1. RuCl4 adsorbed on Ru(0001) precovered with 13.8 Al per nm², 1.02 nm² cell: RPBE//rev-vdW-DF2 (remark: the same calculation in rev-vdW-DF2 missed its lab check on clean surfaces; it may split as it lands) adsorption energy penalty vs. the clean surface (positive = weaker binding) -0.27 eV
2. C6H6-precovered Mo(321) (1.8 C6H6 per nm²) with adsorbed H2, A = 1.67 nm²: r²SCAN+rVV10//rev-vdW-DF2 (remark: the same calculation in rev-vdW-DF2 missed its lab check on clean surfaces; it may split as it lands; the clean surface's cell may differ in width) adsorption energy penalty vs. the clean surface (positive = weaker binding) 0.16 eV
3. HCO adsorbed on Rh(111) precovered with 1.9 acac per nm², 1.57 nm² cell, acac: acetylacetonate: RPBE//rev-vdW-DF2 (remark: the same calculation in rev-vdW-DF2 missed its lab check on clean surfaces; an adsorbed state may be short-lived; the clean surface's cell may differ in width) adsorption energy penalty vs. the clean surface (positive = weaker binding) 0.23 eV